First-principles data

Formula & Space group & System & Method & Remark & Result \\
\hline
TiPd2 & I4/mmm & Sb substituting for Pd, 1 in 18 & LDA & - & average DOS within approximately ±0.4 eV of the Fermi level 0.588 states/eV per atom \\
TiFe6Sn6 & P6/mmm, No. 191 & - & LDA & not the ground state & average DOS within approximately ±0.4 eV of the Fermi level 0.774 states/eV per atom; DOS spin polarization near EF -33.03 %; largest local magnetic moment (spin contribution) 2.432 μ_B \\
Sc6IrSe2 & P-62m, No. 189 & - & r2SCAN & - & average DOS within approximately ±0.4 eV of the Fermi level 0.951 states/eV per atom \\
ScRuGa3 & Pm-3m, No. 221 & Cd_Ga defect (14-fold site), substituted fraction x = 1/18 & r2SCAN & - & average DOS within approximately ±0.4 eV of the Fermi level 0.356 states/eV per atom \\
Mo3Al2C & P4132 & - & LDA & - & average DOS within approximately ±0.4 eV of the Fermi level 0.669 states/eV per atom \\
CuAl2-type AgIn2 & - & Ta_Ag defect, substituted fraction x = 1/8 & r2SCAN & - & average DOS within approximately ±0.4 eV of the Fermi level 0.451 states/eV per atom \\
ScZn2Ge & P4/mmm, No. 123 & Zn_Sc[0] defect, 32 atoms/cell & r2SCAN & - & average DOS within approximately ±0.4 eV of the Fermi level 0.307 states/eV per atom \\
Ti6NbMoC4 & R3m, No. 160 & Nb_Ti[0] defect (site 2 of 2), 24 atoms/cell & HISS & - & average DOS within approximately ±0.4 eV of the Fermi level 0.466 states/eV per atom \\